Simulation summary

Compound, Space group, System, Theory, Result, observed
Ni4Ag3In3, P2/m, +2.25% biaxial strain in the (100) plane, PBE, lattice constant a 5.226 angstrom; b 4.496 angstrom; lattice parameter c 7.607 angstrom; theoretical density 8.388 g/cm^3; avg. NN distance r_NN 2.604 angstrom; shortest Ni–X distance (X in the first shell) 2.560 angstrom, -
Sc2TlP3, P-6m2, at 5 GPa, r²SCAN, lattice constant a 3.758 angstrom; lattice parameter c 9.585 angstrom; theoretical density 5.484 g/cm^3; avg. NN distance r_NN 2.652 angstrom; ⟨d⟩ from the Tl site to its 6 NNs 2.792 angstrom, -
tetragonal Cs₂SnClI₅, I4mm, at 4 GPa, PBE, lattice constant a 7.798 angstrom; lattice parameter c 10.83 angstrom; theoretical density 5.320 g/cm^3; avg. NN distance r_NN 2.991 angstrom; shortest Cs–X distance (X in the first shell) 3.862 angstrom; longest center-to-vertex distance in the Cs coordination polyhedron 3.902 angstrom, -
monoclinic ScGaO₃, C2/m, -, r²SCAN, lattice constant a 11.11 angstrom; b 3.078 angstrom; lattice parameter c 6.711 angstrom; theoretical density 4.878 g/cm^3; avg. NN distance r_NN 1.958 angstrom; interaxial angle β in the conventional cell 105.2 deg, -
monoclinic Bi₄PO₄I, C2/m, biaxially strained by +1.5% in the (001) plane, PBEsol, lattice constant a 12.89 angstrom; b 3.918 angstrom; lattice parameter c 8.050 angstrom; theoretical density 8.952 g/cm^3; avg. NN distance r_NN 2.432 angstrom; shortest O–X distance (X in the first shell) 2.216 angstrom, -
CoNiGeSi, Pmn21, -, PBE, lattice constant a 3.253 angstrom; b 5.316 angstrom; lattice parameter c 5.877 angstrom; theoretical density 7.135 g/cm^3; avg. NN distance r_NN 2.308 angstrom; shortest Si–X distance (X in the first shell) 2.261 angstrom, -
orthorhombic WMoGeSi₃, Amm2, uniaxial strain ∥ [001]: -1.5%, PBE, lattice constant a 4.615 angstrom; b 4.612 angstrom; lattice parameter c 7.849 angstrom; theoretical density 8.680 g/cm^3; avg. NN distance r_NN 2.595 angstrom; shortest W–X distance (X in the first shell) 2.609 angstrom, -
hexagonal tungsten dinitride (WN₂), P6₃/mmc, uniaxial strain ∥ [0001]: +2.4%, PBE, lattice constant a 2.917 angstrom; lattice parameter c 7.982 angstrom; theoretical density 11.96 g/cm^3; avg. NN distance r_NN 1.658 angstrom; shortest W–X distance (X in the first shell) 2.116 angstrom; longest center-to-vertex distance in the W coordination polyhedron 2.116 angstrom, unstrained WN2 (phase not stated): density 7.7 g/cm³ (298 K)